First-principles data

| crystal | symmetry | case | method | relative energy taking the R$\bar{3}$m atomic ordering with 25% unlike-species pairs as zero [meV per atom] |
|---|---|---|---|---|
| Pb$_{2}$STe | R$\bar{3}$m | 38% unlike-species pairs, R$\bar{3}$m ordering | r²SCAN | -0.288 |